We ran r²SCAN on cubic ZnS (zinc sulphide) (F4̄3m, No. 216) (tensile axis ∥ [110], all other σij = 0) and found that its d(Zn–S) of the most stretched bond at tensile strain ε = 27.5% is 2.598 angstrom, its d(Zn–S) of the most stretched bond at tensile strain ε = 30% is 2.627 angstrom and its d(Zn–S) of the most stretched bond at tensile strain ε = 32.5% is 2.656 angstrom.